First-principles data

crystal & case & functional & remark & result \\
\hline
bare GaAs(110) & surface Ga atom (bonded to 3 As, and to N of the adsorbate; 0.3 Å below the adsorbate-free surface's top heavy atom; one of 2 alike) beside intact adsorbed Ti(NMe2)4, coverage 0.74 per nm² & HSE06 ΔSCF on r2SCAN+rVV10 geometries & its lab check passed, but had no case like this; its calibration, in a metal, may not carry over & core-level Ga 2p3/2 binding energy (from the vacuum level of the adsorbate-free surface, calibrated to one measured line) 1121.78 eV \\
Ge(100)-(2×1), with one OH and one H on each dimer, and every OH on the same side of the row & Ga atom (in C2H6Ga; bonded to 2 C, and to 2 O of the surface) of the adsorbed product of the step O-H* + GaMe3 → O-GaMe2* + CH4, coverage 0.78 per nm² & PBEsol ΔSCF on r2SCAN+rVV10 geometries & its lab check passed, but had no case like this; its calibration, in a metal, may not carry over; the product may have lower forms & core-level Ga 2p3/2 binding energy (from the vacuum level of the adsorbate-free surface, calibrated to one measured line) 1121.42 eV \\
pristine GaN(10-10) & surface Ga atom (bonded to 3 N, and to Cl of the adsorbate; level with the adsorbate-free surface's top heavy atom; one of 2 alike) beside intact adsorbed HfCl4, adsorbed at an areal density of 1.01/nm² & HSE06 ΔSCF on r2SCAN+rVV10 geometries & its lab check passed, but had no case like this; its calibration, in a metal, may not carry over & core-level Ga 2p3/2 binding energy (from the vacuum level of the adsorbate-free surface, calibrated to one measured line) 1121.97 eV \\
OH-terminated β-Ga2O3(010) with 5.8 terminal and 5.8 bridging hydroxyls per nm² & surface Ga atom (bonded to 4 O, and to 2 O of the adsorbate; 1.9 Å below the adsorbate-free surface's top heavy atom) beside the adsorbed product of the step OH* + HCOOH → O2CH* + H2O, adsorbed at an areal density of 0.73/nm² & HSE06 ΔSCF on r2SCAN+rVV10 geometries & its lab check passed, but had no case like this; its calibration, in a metal, may not carry over; the product may have lower forms & core-level Ga 2p3/2 binding energy (from the vacuum level of the adsorbate-free surface, calibrated to one measured line) 1122.85 eV \\
α-cristobalite SiO2(101) surface with 4.9 single silanol groups per nm² & Ga atom (bonded to 4 Cl) of intact adsorbed Ga2Cl6, adsorbed at an areal density of 0.61/nm² & r2SCAN ΔSCF on r2SCAN+rVV10 geometries & its lab check passed, but had no case like this; partly dissociated, with a bond stretched by over 18%; its calibration, in a metal, may not carry over & core-level Ga 2p3/2 binding energy (from the vacuum level of the adsorbate-free surface, calibrated to one measured line) 1124.77 eV \\
clean Ta(110) surface & Ga atom (in C2H6Ga; bonded to 2 C, and to 4 Ta of the surface) of the adsorbed product of the step GaMe3 → GaMe2* + Me*, adsorbed at an areal density of 0.81/nm² & r2SCAN ΔSCF on r2SCAN+rVV10 geometries & its lab check passed, but had no case like this; its calibration, in a metal, may not carry over; the product may have lower forms & core-level Ga 2p3/2 binding energy (from the Fermi level, calibrated to one measured line) 1116.14 eV \\
pristine In0.5Ga0.5As(110) & surface Ga atom (bonded to 3 As, and to C of the adsorbate; 0.7 Å below the adsorbate-free surface's top heavy atom) beside intact adsorbed CO, adsorbed at an areal density of 0.69/nm² & HSE06 ΔSCF on r2SCAN+rVV10 geometries & its lab check passed, but had no case like this; the alloy is an ordered stand-in; its calibration, in a metal, may not carry over & core-level Ga 2p3/2 binding energy (from the vacuum level of the adsorbate-free surface, calibrated to one measured line) 1122.07 eV \\
HfO2(-111) (monoclinic, hydroxylated, 2.3 terminal OH nm⁻² + 2.3 bridging OH nm⁻²) & Ga atom (in C4H12GaN2; bonded to 2 N, and to 2 O of the surface) of the adsorbed product of the step O-H* + Ga(NMe2)3 → O-Ga(NMe2)2* + HNMe2, adsorbed at an areal density of 0.76/nm² & HSE06 ΔSCF on r2SCAN+rVV10 geometries & its lab check passed, but had no case like this; its calibration, in a metal, may not carry over; the product may have lower forms & core-level Ga 2p3/2 binding energy (from the vacuum level of the adsorbate-free surface, calibrated to one measured line) 1122.35 eV \\
clean W(110) surface & Ga atom (bonded to 3 C, and to 3 W of the surface) of intact adsorbed GaEt3, adsorbed at an areal density of 0.88/nm² & PBEsol ΔSCF on r2SCAN+rVV10 geometries & its lab check passed, but had no case like this; its calibration, in a metal, may not carry over; at best metastable, as a reacted form is lower & core-level Ga 2p3/2 binding energy (from the Fermi level, calibrated to one measured line) 1115.93 eV \\
amorphous Si2N2O terminated with 1.7 NH2, 3.4 OH and 3.4 NH per nm² & Ga atom (bonded to 3 C, and to O of the surface) of intact adsorbed GaMe3, adsorbed at an areal density of 0.85/nm² & PBEsol ΔSCF on r2SCAN+rVV10 geometries & its lab check passed, but had no case like this; one small patch, and a learned potential made the glass; the surface is metastable, as it has a lower form; its calibration, in a metal, may not carry over & core-level Ga 2p3/2 binding energy (from the vacuum level of the adsorbate-free surface, calibrated to one measured line) 1121.15 eV \\
clean Pt(111) surface & Ga atom (in C2H5Ga; bonded to C, and to 3 Pt of the surface) of reacted GaEt3 (split into C2H5Ga (on Pt) and 2 × C2H5 (on Pt)), adsorbed at an areal density of 0.94/nm² & r2SCAN ΔSCF on r2SCAN+rVV10 geometries & its lab check passed, but had no case like this; its calibration, in a metal, may not carry over; other products may be lower & core-level Ga 2p3/2 binding energy (from the Fermi level, calibrated to one measured line) 1116.20 eV \\
InGaZnO4 (amorphous, 6.9 surface OH per nm²) & surface Ga atom (bonded to 3 O, and to O of the adsorbate; 1.5 Å below the adsorbate-free surface's top heavy atom) beside the adsorbed product of the step O-SnBr3* + H2O → O-SnBr2(OH)* + HBr (earlier: SnBr4 binds at O-H and loses Br as HBr), adsorbed at an areal density of 0.86/nm² & HSE06 ΔSCF on r2SCAN+rVV10 geometries & its lab check passed, but had no case like this; one small patch, and a learned potential made the glass; the surface is metastable, as it has a lower form; its calibration, in a metal, may not carry over; the product may have lower forms & core-level Ga 2p3/2 binding energy (from the vacuum level of the adsorbate-free surface, calibrated to one measured line) 1122.66 eV \\